Calculated properties

According to PET-MAD-S 1.6 (machine-learned potential), a neutral gallium-on-phosphorus antisite (Ga_{P}) (site 2 of 2) in InGa7P2As6 (P1, #1) (supercell size: 32 atoms, reference: pure elements) has a defect formation enthalpy ΔH_f of 2.2 eV.
At the GGA-PBEsol level, Zr substituting for Nb (site 3 of 3) in CaNb3O8 (P1) (1 in 9) (remark: doubtful: it relaxed to a cell whose proportions differ from the given one's by over 8%) shows a substitution energy E_sub of -2.7 eV.
At the GGA-PBEsol level, the MnP-type RhAs(100) surface (8.4 Å thick film) shows a surface formation energy of 1.8 J m-2.
According to HSE, a neutral carbon interstitial defect (C_{i}) in Ti2In (P63/mmc, #194) (supercell of 36 atoms) has an electronic density of states near the Fermi level (within about 0.4 eV) of 0.694 states/eV per atom.